Q: What does r²SCAN+rVV10 give for WCl5 adsorbed on a full inhibitor layer of acetylacetone (enol) (bound by Hacac + NH2* → C5H7O2* + NH3; 3.4 per nm²), less one molecule per cell, on amorphous Si3N4 with surface densities of 4.3 NH2 and 4.3 NH per nm² (1.16 nm² supercell) (remark: one patch of a glass that a learned potential made; the slab has a lower form)?
A: The nearest-neighbour distance from the molecule's W to inhibitor O is 1.97 angstrom, the Δz of the precursor's W from the undisturbed layer's top heavy atom, positive above it is 0.7 angstrom and the net molecular charge in the adsorbed state (Bader partitioning) is -0.19 e.